Computed values

Ag2CuPbSe4 (I-4)
functional: PBEsol
average volume per atom: 25.4 Å3/atom